- Ba2GaO3 (space group P21): r2SCAN meta-GGA theoretical smallest direct band-gap energy Eg,dir 2.15 eV